r2SCAN gives LiMgOF (space group No. 123) a magnetic moment of 0.00 μB/atom.
r2SCAN+rVV10 gives the (130) surface of LiMgInTe3 (space group No. 20) (against: water) an ionisation potential from a semi-local functional of 5.88 eV and a semilocal EA of 3.68 eV.